Computed values

* substitutional Zr_Hf defect at the (010) 180° domain wall of Pca2_1 Hf0.5Zr0.5O2, Pbca-type DW (tetragonal-mode reversal, no polar-layer shift), alternating (001) cation planes, charge state 0, defect site (0, 0, 0) of the nonpolar parent, 53 Å² of DW per defect: HSE06 on r2SCAN+rVV10 geometries (remark: not checked against measurements) defect binding energy at the domain wall, where positive values favor binding 0.001 eV, magnitude of the energy change of the defect from one domain to the other 0.001 eV
* amorphous MoO3 with 4.1 OH/nm² (model of the native oxide on Mo), tricarbonyl(1,3-cyclohexadiene)ruthenium adsorbed, slab cell with a surface area of 1.46 nm²: transition-state theory on rev-vdW-DF2//r2SCAN+rVV10 (remark: not checked against measurements; an electron probably moves on adsorption; one patch of a glass that a learned potential made) Arrhenius E_a for molecular desorption at 250 °C 0.78 eV, log10 of the rate coefficient for molecular desorption in s⁻¹ at 150 °C 8.9, log10 of the rate coefficient for molecular desorption in s⁻¹ at 250 °C 10.7, log10 of the rate coefficient for molecular desorption in s⁻¹ at 350 °C 11.9, log10 of the rate coefficient for molecular desorption in s⁻¹ at 450 °C 12.7
* bare TiSi2(001) (C54 phase) vs OH-terminated amorphous SiO2 (4.1 groups/nm²), initial uptake of tricarbonyl(trimethylenemethane)ruthenium after the inhibitor (dimethylamino)trimethylsilane (100 Pa; a layer with a one-molecule gap in each cell wherever it stays), precursor gas at 10 Pa: transition-state theory on optB88-vdW//r2SCAN+rVV10 (no better than guessing on published processes) (remark: r2SCAN+rVV10 missed its lab check on sticking probabilities; first steps on ideal surfaces, not a film's selectivity; one patch of a glass that a learned potential made; the limits are for a further step that takes 1 s or no time; the reference surface relaxed to a lower form; the slab has a lower form; this approach missed its lab check on selectivity; uptake on SiO2 is rough; uptake on TiSi2(001) is rough) lower limit of log10(uptake rate on TiSi2(001) / uptake rate on SiO2) at 250 °C 13.7, upper limit of log10 of the uptake rate on TiSi2(001) over that on SiO2 at 250 °C 15.8
* zinc-blende GeSi (F-43m, #216), La substitutional on Ge, ordered supercell, defect charge -1, La displaced from the lattice site, akin to a vacancy–interstitial complex, defect density 1e20 cm^-3, excluding scattering by free carriers: PBEsol (partly with r2SCAN force constants) + T-matrix and Boltzmann transport (remark: the same calculation in r2SCAN missed its lab check on dopants that give free carriers; from a small supercell, whose images affect the defect strongly; the real, disordered material conducts heat much less well; rough, as an atom is too loosely held to be harmonic) lattice thermal conductivity at 300 K with a boundary scattering length of 20 nm 5.33 W/(m K), lattice thermal conductivity at 300 K with a boundary scattering length of 100 nm 8.25 W/(m K), lattice thermal conductivity at 300 K with a boundary scattering length of 1000 nm 11.0 W/(m K)